{"formula": "bare (100)-oriented MgO surface", "case": "one impact of a neutral 35 eV Ar atom, incident along the normal, on a line that passes 1.09 Å from O at the top and 1.11 Å from Mg at the top, slab at 0 K, at the moment of the greatest force on the projectile", "xc": "PBEsol on r2SCAN geometries", "remark": "not checked against measurements; one trajectory, not a mean", "potential energy (relative to the slab at rest and the projectile far away) [eV]": 13.76}
{"formula": "clean (110)-oriented tungsten surface", "case": "one impact of a neutral 5 eV H atom, normal impact on a slab at 0 K, aimed 0.1 Å away from the topmost W, with a top W atom 0.10 Å off the incident axis and another W, 2.1 Å deep, 1.48 Å off it, taken when the force acting on the projectile is strongest", "xc": "r2SCAN+rVV10 on r2SCAN geometries", "remark": "not checked against measurements; one trajectory, not a mean; leaves out the loss to the electrons, which may be larger", "potential energy (relative to the slab at rest and the projectile far away) [eV]": 5.00}
{"formula": "clean (111)-oriented platinum surface", "case": "one impact of a neutral 4 eV Xe atom, incident axis tilted 45° from the surface normal, two top-layer Pt atoms 0.92 and 1.05 Å off axis, slab T = 0 K, at the time step of largest force on the projectile", "xc": "r2SCAN+rVV10 on r2SCAN geometries", "remark": "not checked against measurements; one trajectory, not a mean", "potential energy (relative to the slab at rest and the projectile far away) [eV]": 1.63}
{"formula": "bare Ru(0001)", "case": "one impact of a neutral 25 eV F atom, incident along the normal, aimed at a point 0.1 Å from the highest Ru atom, on a line that passes 0.10 Å from Ru at the top and 1.48 Å from Ru 2.0 Å below the top, slab at 0 K, at the moment of the greatest force on the projectile", "xc": "PBEsol on r2SCAN geometries", "remark": "not checked against measurements; one trajectory, not a mean", "potential energy (relative to the slab at rest and the projectile far away) [eV]": 20.04}
{"formula": "(0001) graphite surface", "case": "one impact of a neutral 48 eV Ar atom, incident along the normal, aimed at a point 0.1 Å from the highest C atom, on a line that passes 0.10 Å from C at the top and 1.36 Å from C at the top, slab at 0 K, at the moment of the greatest force on the projectile", "xc": "RPBE on r2SCAN geometries", "remark": "not checked against measurements; one trajectory, not a mean", "potential energy (relative to the slab at rest and the projectile far away) [eV]": 22.33}
{"formula": "bare Si0.5Ge0.5(100), with buckled dimers (p(2×2))", "case": "one impact of a neutral 50 eV Ar atom, incident at 75° from the normal, on a line that passes 1.98 Å from Ge at the top and 1.95 Å from Si 0.9 Å below the top, slab at 0 K, at the moment of the greatest force on the projectile", "xc": "r2SCAN+rVV10 on r2SCAN geometries", "remark": "not checked against measurements; one trajectory, not a mean", "potential energy (relative to the slab at rest and the projectile far away) [eV]": 3.93}
{"formula": "Si(100)-(2×1) surface with all dimers doubly occupied by H (one per dimer atom)", "case": "one impact of a neutral 25 eV Ar atom, incident along the normal, on a line that passes 1.92 Å from Si 1.2 Å below the top and 0.14 Å from Si 2.5 Å below the top, slab at 0 K, at the moment of the greatest force on the projectile", "xc": "r2SCAN+rVV10 on r2SCAN geometries", "remark": "not checked against measurements; one trajectory, not a mean", "potential energy (relative to the slab at rest and the projectile far away) [eV]": 13.59}
{"formula": "chlorinated monoclinic HfO2(-111), with 2.3 terminal Cl and 6.9 bridging Cl per nm²", "case": "one impact of a neutral 25 eV Ar atom, incident along the normal, aimed at a point 0.1 Å from the highest atom, which is Cl, on a line that passes 0.07 Å from Cl 2.1 Å above the top and 0.70 Å from Hf 0.2 Å below the top, slab at 0 K, at the moment of the greatest force on the projectile", "xc": "r2SCAN+rVV10 on r2SCAN geometries", "remark": "not checked against measurements; one trajectory, not a mean", "potential energy (relative to the slab at rest and the projectile far away) [eV]": 12.69}
{"formula": "monolayer of MoS2", "case": "one impact of a neutral 25 eV He atom, incident along the normal, aimed at a point 0.1 Å from the highest Mo atom, on a line that passes 1.77 Å from S at the top and 1.80 Å from S at the top, slab at 0 K, at the moment of the greatest force on the projectile", "xc": "r2SCAN+rVV10 on r2SCAN geometries", "remark": "not checked against measurements; one trajectory, not a mean", "potential energy (relative to the slab at rest and the projectile far away) [eV]": 23.97}
{"formula": "clean (111)-oriented copper surface", "case": "one impact of a neutral 15 eV Ar atom, incident along the normal, aimed at a point 0.1 Å from the middle of the widest gap between the top atoms, on a line that passes 1.36 Å from Cu at the top and 1.47 Å from Cu at the top, slab at 0 K, at the moment of the greatest force on the projectile", "xc": "RPBE on r2SCAN geometries", "remark": "not checked against measurements; one trajectory, not a mean", "potential energy (relative to the slab at rest and the projectile far away) [eV]": 10.57}
{"formula": "clean (110)-oriented molybdenum surface", "case": "one impact of a neutral 25 eV Ar atom, incident along the normal, aimed at a point 0.1 Å from the middle of the widest gap between the top atoms, on a line that passes 1.56 Å from Mo at the top and 1.72 Å from Mo at the top, slab at 0 K, at the moment of the greatest force on the projectile", "xc": "r2SCAN meta-GGA", "remark": "not checked against measurements; one trajectory, not a mean", "potential energy (relative to the slab at rest and the projectile far away) [eV]": 13.84}
{"formula": "rearranged a-Si3N4 slab with NH2 and NH species", "case": "one impact of a neutral 35 eV Ar atom, incident along the normal, aimed at a point 0.1 Å from the middle of the widest gap between the top atoms, on a line that passes 1.87 Å from H 2.1 Å below the top and 0.54 Å from N 3.1 Å below the top, slab at 0 K, at the moment of the greatest force on the projectile", "xc": "PBEsol on r2SCAN geometries", "remark": "not checked against measurements; one trajectory, not a mean; a learned potential made the glass", "potential energy (relative to the slab at rest and the projectile far away) [eV]": 11.48}